First-principles data

* non-crystalline InGaZnO4, O atom (bonded to 2 In, 1 Ga and 1 Zn; 3.46 Å from the defect) at interstitial H (charge +1; as a hydroxyl; nearest metals Ga at 2.5 Å, Zn at 2.6 Å, Zn at 2.7 Å, In at 2.7 Å and Zn at 3.1 Å): LAK on r2SCAN geometries (remark: such values missed their lab check; a learned potential made the glass) quadrupole coupling C_Q of ¹⁷O 3.57 MHz